First-principles data

BTaO4 (I41/amd, no. 141) was studied in DFT (PBE), where its ΔEf equals -2.7 eV/atom.